DFT results

We ran r2SCAN0 on CoSb3 (Im-3) and found that its energy of formation is -0.07 eV per atom. Experimentally, CoSb3 (Im-3) has a formation enthalpy of -16 kcal/mol (single crystal, 298 K).
When hafnium tin carbide MAX phase is calculated with PBE+D3, the isotropic shear modulus is 93.5 GPa, the isotropic Young's modulus is 232 GPa, the isotropic Poisson's ratio is 0.239, the elastic constant C11 is 259 GPa, the elastic constant C12 is 65.1 GPa and the elastic constant C13 is 108 GPa. When Hf2SnC (P63/mmc) is measured, the Young's modulus is 237 GPa (211 MAX phase).
When xenotime terbium(III) phosphate is calculated with RPBE, Reuss's bound, as under hydrostatic pressure, the bulk modulus is 110 GPa.
We ran LAK on triclinic Cu6La4MnS10 (P-1) (on the r2SCAN structure) and found that its computed least direct gap is 1.86 eV.